Compound, Space group, System, Method, Remark, Result
HfZrO4, Pc, "La on Zr's site, net spin 3 μB at charge +2 and 2 μB at charge +1", HSE06, the same atoms are lower as another defect; the spin is unsure; such energies were too low in their lab check, vertical emission energy if radiative (electron capture at charge +2) 3.76 eV
wurtzite GaN, No. 186, "pair made of Mg on the Ga site and a vacant Ga site, net spin 2 μB at charge -2 and 1 μB at charge -3", HISS, the pair isn't bound at some charges; such values missed their lab check, vertical emission energy if radiative (electron capture at charge -2) 0.68 eV; vertical photoionization energy (electron release from charge -3) 2.14 eV; vertical emission energy if radiative (hole capture at charge -3) 1.92 eV; vertical photoionization energy (hole release from charge -2) 3.38 eV
4H-CSi, No. 186, "pair made of a Si-on-C antisite defect and an interstitial O atom, on the quasi-cubic site of C, net spin 1 μB at charge +1 and 0 μB at charge 0", r²SCAN, one charge is never the lowest (negative U); such energies were too low in their lab check, vertical emission energy if radiative (electron capture at charge +1) 1.02 eV; vertical photoionization energy (electron release from charge 0) 2.43 eV; vertical emission energy if radiative (hole capture at charge 0) 0.18 eV; vertical photoionization energy (hole release from charge +1) 1.59 eV
m-O2Zr, -, "interstitial C atom, net spin 0 μB at charge +4 and 1 μB at charge +3, in a metastable form at charge +4", DD-r2SCAN, one charge is never the lowest (negative U); the host also self-traps holes; such values missed their lab check, vertical emission energy if radiative (hole capture at charge +3) 0.80 eV; vertical photoionization energy (hole release from charge +4) 5.01 eV
α-quartz O2Si, No. 154, "pair made of C on the O site and an interstitial Cu atom, net spin 1 μB at charge 0 and 0 μB at charge -1, in a metastable form at charge 0", HISS, such values missed their lab check, vertical emission energy if radiative (electron capture at charge 0) 2.47 eV; vertical photoionization energy (electron release from charge -1) 5.25 eV; vertical emission energy if radiative (hole capture at charge -1) 3.72 eV; vertical photoionization energy (hole release from charge 0) 6.50 eV
diamond cubic Si, Fd-3m, "Sn on Si's site next to Te on Si's site, net spin 0 μB at charge +2 and 1 μB at charge +1", DD-r2SCAN, such values missed their lab check, vertical emission energy if radiative (electron capture at charge +2) 0.41 eV; vertical photoionization energy (electron release from charge +1) 0.48 eV; vertical emission energy if radiative (hole capture at charge +1) 0.66 eV; vertical photoionization energy (hole release from charge +2) 0.74 eV
diamond (C), -, "pair made of a Ge substitutional and a Mg substitutional, net spin 0 μB at charge 0 and 1 μB at charge -1", DD-r2SCAN, it has rearranged away from the named sites; such values missed their lab check, vertical emission energy if radiative (electron capture at charge 0) 0.37 eV; vertical photoionization energy (electron release from charge -1) 2.53 eV; vertical emission energy if radiative (hole capture at charge -1) 3.06 eV; vertical photoionization energy (hole release from charge 0) 5.21 eV
β-Ga2O3, C2/m, "Nb on Ga's site, on the Ga site with 6 O neighbours at a mean 2.00 Å, net spin 0 μB at charge +2 and 1 μB at charge +1", HISS, the host also self-traps holes; such values missed their lab check, vertical emission energy if radiative (hole capture at charge +1) 2.32 eV; vertical photoionization energy (hole release from charge +2) 4.68 eV
monoclinic HfO2, -, "pair made of Si on the Hf site and a vacant O site, on the O site with 3 Hf neighbours at a mean 2.08 Å, net spin 0 μB at charge +2 and 1 μB at charge +1", HSE06, one charge is never the lowest (negative U); such energies were too low in their lab check, vertical emission energy if radiative (electron capture at charge +2) 0.16 eV; vertical photoionization energy (electron release from charge +1) 2.88 eV